In-Ga-O in the amorphous phase (In:Ga at. ratio 1:5), O atom (bonded to 1 In and 2 Ga; 3.10 Å from the defect) at an O vacancy (charge +2; the missing O was bonded to 1 In and 2 Ga; nearest metals Ga at 1.7 Å, Ga at 2.3 Å, In at 2.5 Å, Ga at 3.0 Å and Ga at 3.2 Å); LAK on r2SCAN geometries (remark: such values missed their lab check; a learned potential made the glass; the sign means little, as η is near 1); C_Q(¹⁷O): 3.92 MHz
In-Zn-O in the amorphous phase (In:Zn at. ratio 5:1), O atom (bonded to 4 In at 2.08 to 2.59 Å), defect-free, melt-quenched sample 5; DFT-r2SCAN (remark: such values missed their lab check; a learned potential made the glass); C_Q(¹⁷O): 1.86 MHz; EFG asymmetry parameter η: 0.56
amorphous In-Ga oxide (In:Ga = 1:1), O atom (bonded to 2 In and 1 Ga; 2.80 Å from the defect) at interstitial H (charge -1; as H on metal; nearest metals Ga at 1.7 Å, In at 1.8 Å, Ga at 2.7 Å, In at 3.1 Å and Ga at 3.3 Å); HSE06 on r2SCAN geometries (remark: such values missed their lab check; a learned potential made the glass; usually not the lowest form at this charge; includes a lasting rearrangement of the glass); C_Q(¹⁷O): 5.39 MHz
a-InGaZnO (In:Ga:Zn = 3:1:1), O atom (bonded to 4 In; 2.91 Å from the defect) at an O vacancy with one H 3.9 Å away (charge +1; as H on metal; the missing O was bonded to 1 In and 3 Zn; the metals nearest to the vacant site are Zn at 2.0 Å, Zn at 2.1 Å, Zn at 2.4 Å, In at 2.5 Å and In at 3.0 Å); DFT-r2SCAN (remark: such values missed their lab check; a learned potential made the glass); C_Q(¹⁷O): 3.26 MHz; EFG asymmetry parameter η: 0.86
a-InGaZnO (In:Ga:Zn = 1:3:2), O atom (bonded to 1 In, 1 Ga and 1 Zn; 3.22 Å from the defect) at an O vacancy (charge 0; the missing O was bonded to 2 In and 1 Ga; nearest metals In at 1.3 Å, In at 1.8 Å, Ga at 2.9 Å, Zn at 3.3 Å and Zn at 3.5 Å); HSE06 on r2SCAN geometries (remark: such values missed their lab check; a learned potential made the glass); C_Q(¹⁷O): 4.73 MHz
a-InGaZnO (In:Ga:Zn = 2:3:1), O atom (bonded to 3 In and 1 Ga; 3.90 Å from the defect) at an O vacancy holding two H (charge +2; as one H on metal and a hydroxyl; the missing O was bonded to 2 In and 1 Ga; nearest metals Ga at 1.8 Å, In at 2.1 Å, In at 2.5 Å, Ga at 2.9 Å and Zn at 3.1 Å); HSE06 on r2SCAN geometries (remark: such values missed their lab check; a learned potential made the glass); C_Q(¹⁷O): -1.08 MHz
In-Zn-O in the amorphous phase (In:Zn at. ratio 1:3), O atom (bonded to 1 In and 3 Zn; 3.07 Å from the defect) at an O vacancy with one H 3.0 Å away (charge -1; as H on metal; the missing O was bonded to 1 In and 3 Zn; the metals nearest to the vacant site are Zn at 1.4 Å, Zn at 1.5 Å, In at 2.1 Å, Zn at 2.5 Å and Zn at 3.2 Å); LAK on r2SCAN geometries (remark: such values missed their lab check; a learned potential made the glass; it may ionize in a larger cell; metals trap two of the electrons, and in HSE06 such forms are almost never as stable as charge +1); C_Q(¹⁷O): -1.28 MHz
In-Zn-O in the amorphous phase (In:Zn at. ratio 2:1), O atom (bonded to 5 In; to 4 In without the defect; 2.58 Å from the defect) at interstitial H (charge -1; as H on metal; nearest metals In at 2.0 Å, In at 2.1 Å, In at 2.8 Å, In at 3.0 Å and Zn at 3.0 Å); HSE06 on r2SCAN geometries (remark: such values missed their lab check; a learned potential made the glass; usually not the lowest form at this charge; includes a lasting rearrangement of the glass); C_Q(¹⁷O): 1.06 MHz
a-InGaZnO (In:Ga:Zn = 3:2:1), O atom (bonded to 2 In and 1 Ga at 1.80 to 2.16 Å), defect-free, melt-quenched sample 6; HSE06 on r2SCAN geometries (remark: such values missed their lab check; a learned potential made the glass); C_Q(¹⁷O): 5.40 MHz
a-InGaZnO (In:Ga:Zn = 1:2:1), O atom (bonded to 3 Ga at 1.84 to 1.98 Å), defect-free, melt-quenched sample 8; DFT-r2SCAN (remark: such values missed their lab check; a learned potential made the glass); C_Q(¹⁷O): 4.76 MHz; EFG asymmetry parameter η: 0.19
In-Ga-O in the amorphous phase (In:Ga at. ratio 1:2), O atom (bonded to 1 In and 2 Ga at 1.87 to 2.17 Å), defect-free, melt-quenched sample 8; HSE06 on r2SCAN geometries (remark: such values missed their lab check; a learned potential made the glass); C_Q(¹⁷O): 3.81 MHz
amorphous In-Zn oxide (In:Zn = 1:2), O atom (bonded to 1 In and 2 Zn; 3.75 Å from the defect) at interstitial H (charge +1; as a hydroxyl; nearest metals In at 2.5 Å, In at 2.5 Å, In at 2.6 Å, In at 2.7 Å and In at 3.5 Å); HSE06 on r2SCAN geometries (remark: such values missed their lab check; a learned potential made the glass; includes a lasting rearrangement of the glass); C_Q(¹⁷O): 4.16 MHz